When Ni₃CuS₄ (P-43m) is calculated with GGA-PBEsol, the V/N is 15.5 Å³/atom.